[HSE06 on r2SCAN geometries] SiGe:Sn (F-43m, [Sn] = 1.5×10²¹ cm⁻³, 6.25% of the Si sublattice), chemically ordered alloy, periodic neutral impurities, r2SCAN lattice of the undoped host, spin-orbit coupling neglected (remark: not checked against measurements): conduction band energy at the L point with respect to the CBM in the pristine host = 0.426 eV, L-valley energy shift with respect to the CB edge due to doping = 0.042 eV
[HSE06 on r2SCAN geometries] SiGe (F-43m) at a substitutional Ga doping level of 8.7×10²⁰ cm⁻³ (Ge-site dopant fraction x = 3.7%), chemically ordered alloy, periodic neutral impurities, r2SCAN lattice of the undoped host, spin-orbit coupling neglected (remark: not checked against measurements): conduction band energy at the L point with respect to the CBM in the pristine host = 0.430 eV, L-valley energy shift with respect to the CB edge due to doping = 0.008 eV
[TASK on r2SCAN geometries] GaAs (F-43m) at a substitutional Cd doping level of 6.9×10²⁰ cm⁻³ (Ga-site dopant fraction x = 3.12%), neutral dopants in a periodic supercell, undoped r2SCAN lattice parameters, without SOC (remark: not checked against measurements): conduction band energy at the L point with respect to the CBM in the pristine host = 0.337 eV, L-valley energy shift with respect to the CB edge due to doping = 0.019 eV
[LAK on r2SCAN geometries] SiGe (F-43m) at a substitutional B doping level of 2.2×10²⁰ cm⁻³ (Ge-site dopant fraction x = 0.926%), chemically ordered alloy, periodic neutral impurities, r2SCAN lattice of the undoped host, spin-orbit coupling neglected (remark: not checked against measurements): conduction band energy at the L point with respect to the CBM in the pristine host = 0.450 eV, L-valley energy shift with respect to the CB edge due to doping = -0.007 eV
[r²SCAN] SiGe (F-43m) at a substitutional N doping level of 2.2×10²⁰ cm⁻³ (Si-site dopant fraction x = 0.926%), chemically ordered alloy, periodic neutral impurities, r2SCAN lattice of the undoped host, spin-orbit coupling neglected (remark: not checked against measurements): conduction band energy at the L point with respect to the CBM in the pristine host = 0.421 eV, L-valley energy shift with respect to the CB edge due to doping = -0.020 eV
[LAK on r2SCAN geometries] GaAs (F-43m) with Mg on 6.25% of the Ga sites (1.4×10²¹ cm⁻³), periodic array of neutral dopants, at the undoped r2SCAN lattice, no spin-orbit coupling (remark: not checked against measurements): conduction band energy at the L point with respect to the CBM in the pristine host = 0.276 eV, L-valley energy shift with respect to the CB edge due to doping = -0.029 eV
[TASK on r2SCAN geometries] GaAs (F-43m) at a substitutional C doping level of 8.1×10²⁰ cm⁻³ (Ga-site dopant fraction x = 3.7%), neutral dopants in a periodic supercell, undoped r2SCAN lattice parameters, without SOC (remark: not checked against measurements): conduction band energy at the L point with respect to the CBM in the pristine host = 0.337 eV
[LAK on r2SCAN geometries] SiGe (F-43m) at a substitutional N doping level of 3.7×10²⁰ cm⁻³ (Si-site dopant fraction x = 1.56%), chemically ordered alloy, periodic neutral impurities, r2SCAN lattice of the undoped host, spin-orbit coupling neglected (remark: not checked against measurements): conduction band energy at the L point with respect to the CBM in the pristine host = 0.451 eV
[HSE06 on r2SCAN geometries] SiGe (F-43m) at a substitutional Pb doping level of 7.3×10²⁰ cm⁻³ (Ge-site dopant fraction x = 3.12%), chemically ordered alloy, periodic neutral impurities, r2SCAN lattice of the undoped host, spin-orbit coupling neglected (remark: not checked against measurements): conduction band energy at the L point with respect to the CBM in the pristine host = 0.427 eV, L-valley energy shift with respect to the CB edge due to doping = 0.010 eV
[LAK on r2SCAN geometries] GaAs (F-43m) at a substitutional Se doping level of 6.9×10²⁰ cm⁻³ (As-site dopant fraction x = 3.12%), neutral dopants in a periodic supercell, undoped r2SCAN lattice parameters, without SOC (remark: not checked against measurements): conduction band energy at the L point with respect to the CBM in the pristine host = 0.269 eV, L-valley energy shift with respect to the CB edge due to doping = 0.069 eV
[r²SCAN] SiGe:Pb (F-43m, [Pb] = 1.5×10²¹ cm⁻³, 6.25% of the Si sublattice), chemically ordered alloy, periodic neutral impurities, r2SCAN lattice of the undoped host, spin-orbit coupling neglected (remark: not checked against measurements): conduction band energy at the L point with respect to the CBM in the pristine host = 0.421 eV, L-valley energy shift with respect to the CB edge due to doping = 0.000 eV
[HSE06 on r2SCAN geometries] GaAs (F-43m) at a substitutional O doping level of 6.9×10²⁰ cm⁻³ (As-site dopant fraction x = 3.12%), neutral dopants in a periodic supercell, undoped r2SCAN lattice parameters, without SOC (remark: not checked against measurements; its carriers are neither clearly free nor bound): conduction band energy at the L point with respect to the CBM in the pristine host = 0.411 eV
[TASK on r2SCAN geometries] GaAs (F-43m) at a substitutional Be doping level of 8.1×10²⁰ cm⁻³ (Ga-site dopant fraction x = 3.7%), neutral dopants in a periodic supercell, undoped r2SCAN lattice parameters, without SOC (remark: not checked against measurements): conduction band energy at the L point with respect to the CBM in the pristine host = 0.337 eV, L-valley energy shift with respect to the CB edge due to doping = -0.013 eV
[LAK on r2SCAN geometries] SiGe (F-43m) at a substitutional Sn doping level of 3.7×10²⁰ cm⁻³ (Si-site dopant fraction x = 1.56%), chemically ordered alloy, periodic neutral impurities, r2SCAN lattice of the undoped host, spin-orbit coupling neglected (remark: not checked against measurements): conduction band energy at the L point with respect to the CBM in the pristine host = 0.451 eV, L-valley energy shift with respect to the CB edge due to doping = -0.007 eV
[HSE06 on r2SCAN geometries] GaAs (F-43m) with S on 6.25% of the As sites (1.4×10²¹ cm⁻³), periodic array of neutral dopants, at the undoped r2SCAN lattice, no spin-orbit coupling (remark: not checked against measurements): conduction band energy at the L point with respect to the CBM in the pristine host = 0.414 eV, L-valley energy shift with respect to the CB edge due to doping = 0.148 eV
[r²SCAN] GaAs (F-43m) at a substitutional C doping level of 3.4×10²⁰ cm⁻³ (As-site dopant fraction x = 1.56%), neutral dopants in a periodic supercell, undoped r2SCAN lattice parameters, without SOC (remark: not checked against measurements): conduction band energy at the L point with respect to the CBM in the pristine host = 0.410 eV, L-valley energy shift with respect to the CB edge due to doping = 0.068 eV
[TASK on r2SCAN geometries] GaAs (F-43m) at a substitutional Ge doping level of 3.4×10²⁰ cm⁻³ (Ga-site dopant fraction x = 1.56%), neutral dopants in a periodic supercell, undoped r2SCAN lattice parameters, without SOC (remark: not checked against measurements): conduction band energy at the L point with respect to the CBM in the pristine host = 0.338 eV
[r²SCAN] SiGe (F-43m) at a substitutional N doping level of 7.3×10²⁰ cm⁻³ (Si-site dopant fraction x = 3.12%), chemically ordered alloy, periodic neutral impurities, r2SCAN lattice of the undoped host, spin-orbit coupling neglected (remark: not checked against measurements): conduction band energy at the L point with respect to the CBM in the pristine host = 0.421 eV
[r²SCAN] SiGe:Ga (F-43m, [Ga] = 1.5×10²¹ cm⁻³, 6.25% of the Si sublattice), chemically ordered alloy, periodic neutral impurities, r2SCAN lattice of the undoped host, spin-orbit coupling neglected (remark: not checked against measurements): conduction band energy at the L point with respect to the CBM in the pristine host = 0.421 eV, L-valley energy shift with respect to the CB edge due to doping = 0.017 eV
[LAK on r2SCAN geometries] SiGe (F-43m) with Tl on 3.12% of the Si sites (7.3×10²⁰ cm⁻³), ordered alloy, periodic array of neutral dopants, at the undoped r2SCAN lattice, no spin-orbit coupling (remark: not checked against measurements): conduction band energy at the L point with respect to the CBM in the pristine host = 0.451 eV, L-valley energy shift with respect to the CB edge due to doping = 0.008 eV
[LAK on r2SCAN geometries] GaAs (F-43m) with C on 6.25% of the Ga sites (1.4×10²¹ cm⁻³), periodic array of neutral dopants, at the undoped r2SCAN lattice, no spin-orbit coupling (remark: not checked against measurements; its carriers are neither clearly free nor bound): conduction band energy at the L point with respect to the CBM in the pristine host = 0.276 eV
[HSE06 on r2SCAN geometries] SiGe:N (F-43m, [N] = 1.5×10²¹ cm⁻³, 6.25% of the Si sublattice), chemically ordered alloy, periodic neutral impurities, r2SCAN lattice of the undoped host, spin-orbit coupling neglected (remark: not checked against measurements; its carriers are neither clearly free nor bound): conduction band energy at the L point with respect to the CBM in the pristine host = 0.426 eV
[LAK on r2SCAN geometries] SiGe (F-43m) with Ga on 3.12% of the Si sites (7.3×10²⁰ cm⁻³), ordered alloy, periodic array of neutral dopants, at the undoped r2SCAN lattice, no spin-orbit coupling (remark: not checked against measurements): conduction band energy at the L point with respect to the CBM in the pristine host = 0.451 eV, L-valley energy shift with respect to the CB edge due to doping = 0.008 eV
[HSE06 on r2SCAN geometries] GaAs:Cd (F-43m, [Cd] = 1.4×10²¹ cm⁻³, 6.25% of the Ga sublattice), neutral dopants in a periodic supercell, undoped r2SCAN lattice parameters, without SOC (remark: not checked against measurements): conduction band energy at the L point with respect to the CBM in the pristine host = 0.414 eV, L-valley energy shift with respect to the CB edge due to doping = 0.000 eV
[TASK on r2SCAN geometries] SiGe:Pb (F-43m, [Pb] = 1.5×10²¹ cm⁻³, 6.25% of the Ge sublattice), chemically ordered alloy, periodic neutral impurities, r2SCAN lattice of the undoped host, spin-orbit coupling neglected (remark: not checked against measurements): conduction band energy at the L point with respect to the CBM in the pristine host = 0.541 eV, L-valley energy shift with respect to the CB edge due to doping = 0.030 eV
[LAK on r2SCAN geometries] GaAs (F-43m) with Al on 6.25% of the Ga sites (1.4×10²¹ cm⁻³), periodic array of neutral dopants, at the undoped r2SCAN lattice, no spin-orbit coupling (remark: not checked against measurements): conduction band energy at the L point with respect to the CBM in the pristine host = 0.276 eV, L-valley energy shift with respect to the CB edge due to doping = -0.032 eV
[LAK on r2SCAN geometries] SiGe (F-43m) at a substitutional B doping level of 2.2×10²⁰ cm⁻³ (Si-site dopant fraction x = 0.926%), chemically ordered alloy, periodic neutral impurities, r2SCAN lattice of the undoped host, spin-orbit coupling neglected (remark: not checked against measurements): conduction band energy at the L point with respect to the CBM in the pristine host = 0.450 eV, L-valley energy shift with respect to the CB edge due to doping = -0.008 eV
[r²SCAN] GaAs:Ge (F-43m, [Ge] = 1.4×10²¹ cm⁻³, 6.25% of the As sublattice), neutral dopants in a periodic supercell, undoped r2SCAN lattice parameters, without SOC (remark: not checked against measurements): conduction band energy at the L point with respect to the CBM in the pristine host = 0.411 eV, L-valley energy shift with respect to the CB edge due to doping = -0.041 eV
[HSE06 on r2SCAN geometries] SiGe:Sb (F-43m, [Sb] = 1.5×10²¹ cm⁻³, 6.25% of the Ge sublattice), chemically ordered alloy, periodic neutral impurities, r2SCAN lattice of the undoped host, spin-orbit coupling neglected (remark: not checked against measurements): conduction band energy at the L point with respect to the CBM in the pristine host = 0.426 eV, L-valley energy shift with respect to the CB edge due to doping = 0.046 eV
[LAK on r2SCAN geometries] SiGe (F-43m) at a substitutional Bi doping level of 2.2×10²⁰ cm⁻³ (Ge-site dopant fraction x = 0.926%), chemically ordered alloy, periodic neutral impurities, r2SCAN lattice of the undoped host, spin-orbit coupling neglected (remark: not checked against measurements): conduction band energy at the L point with respect to the CBM in the pristine host = 0.451 eV, L-valley energy shift with respect to the CB edge due to doping = 0.020 eV
[r²SCAN] GaAs (F-43m) with Si on 3.12% of the Ga sites (6.9×10²⁰ cm⁻³), periodic array of neutral dopants, at the undoped r2SCAN lattice, no spin-orbit coupling (remark: not checked against measurements): conduction band energy at the L point with respect to the CBM in the pristine host = 0.409 eV, L-valley energy shift with respect to the CB edge due to doping = 0.012 eV
[LAK on r2SCAN geometries] SiGe (F-43m) with Al on 0.926% of the Si sites (2.2×10²⁰ cm⁻³), ordered alloy, periodic array of neutral dopants, at the undoped r2SCAN lattice, no spin-orbit coupling (remark: not checked against measurements): conduction band energy at the L point with respect to the CBM in the pristine host = 0.450 eV, L-valley energy shift with respect to the CB edge due to doping = 0.004 eV